Ag2ZnGa2S5 (Cm, no. 8), (001) plane strained biaxially by -0.5% by HSE06 -> calculated band gap 1.71 eV
Li4Pd2GaAl (P-6m2) by mBEEF -> average DOS within approximately ±0.2 eV of the Fermi level 0.393 states/eV per atom
SrSn2NiF8 (P2/m) by HISS -> calculated band gap 3.86 eV
Sr5N2Se2 (C2/m, no. 12), at 6 gigapascals by PBEsol -> orientationally averaged effective hole mass (harmonic average) 0.871 m0
CoNi2Al3 (P4/mmm, no. 123) by SevenNet-0 (machine-learned potential) -> elastic constant C44 80.40 GPa, ν_H 0.364, longitudinal wave speed c_L in a polycrystal 6.342 km/s, polycrystalline transverse sound velocity 2.929 km/s, elastic Debye temperature θ_D 430.2 K
RbLi3Ta4O12 (Im-3, no. 204) by SevenNet-l3i5 (machine-learned potential) -> lowest optical phonon frequency at Γ (imaginary shown as negative) 25.32 cm⁻¹
In8As7Sb (P-4m2, no. 115), (001) plane strained biaxially by +3.6% by r²SCAN -> unit-cell parameter a 9.043 Å, lattice constant c 5.902 Å, calculated density 5.383 g/cm^3, nearest-neighbor distance averaged over all atoms 2.682 Å, d_min(As–first shell) 2.667 Å, maximum distance from As to its first-shell neighbors 2.704 Å
C6H28N6S6Pb2 (P-1) by PBEsol -> formation energy from the elements -0.27 eV/atom
GaMnIr2 (P4/mmm, no. 123) by r²SCAN -> longitudinal wave speed c_L in a polycrystal 4.851 km/s, polycrystalline transverse sound velocity 2.422 km/s, elastic Debye temperature θ_D 336.8 K
AgNCO (Cmcm, no. 63), at 8 gigapascals by M06-SX -> calculated smallest valence-to-conduction band gap at the same k-point 3.460 eV, orientationally averaged effective hole mass (harmonic average) 0.798 m0
SiGeS4 (I-4), -2% biaxial strain in the (100) plane by HSE12s -> calculated band gap 3.73 eV
Pt2AuSn4 (R-3m, no. 166) by HSE06 -> average DOS within approximately ±0.2 eV of the Fermi level 0.269 states/eV per atom
CoAu5Ga2Bi2 (P3m1, no. 156) by OFR2 -> calculated band gap 0.00 eV
TaO2 (I41/a) by mBEEF -> orientationally averaged effective hole mass (harmonic average) 2.345 m0
Hf3AlP (Cmcm, no. 63) by PBEsol -> formation energy from the elements -0.67 eV/atom
ScCsTe2O8 (P-3m1, no. 164) by r²SCAN (remark: doubtful) -> orientationally averaged effective hole mass (harmonic average) 2.909 m0
Ag2InSeS2 (Cc), +3% biaxial strain in the (001) plane, other dimensions held by r²SCAN -> nearest-neighbor distance averaged over all atoms 2.530 Å, d_min(Ag–first shell) 2.504 Å, maximum distance from Ag to its first-shell neighbors 2.665 Å
PtCu3Al3 (R3m, no. 160) by PET-MAD-S 1.6 (machine-learned potential) -> compression modulus 122 GPa
Ag8Tl (I4/mmm, no. 139) by PET-MAD-S 1.6 (machine-learned potential) -> elastic constant C44 32.52 GPa, ν_H 0.364, longitudinal wave speed c_L in a polycrystal 3.136 km/s, polycrystalline transverse sound velocity 1.452 km/s, elastic Debye temperature θ_D 184.7 K
beta-Ge3N4 (P63/m) by HSE06 -> conduction-band effective mass 0.27 m0
RuAuNi4Si6 (Pmm2, no. 25) by OFR2 -> average volume per atom 12.4 A^3/atom
Ca3Mg2Ge4 (C2/m) by PBEsol -> average DOS within approximately ±0.2 eV of the Fermi level 0.288 states/eV per atom
Fe5Pb (P4/mmm, no. 123) by MS1 -> average volume per atom 14.2 A^3/atom
GaLuO3 (R3m), on the lattice of GaInO3 by PBEsol -> calculated smallest valence-to-conduction band gap at the same k-point 1.708 eV